crystal, method, energy of formation [eV/atom]
3R-GaAgO2, HSE06+D3, -1.31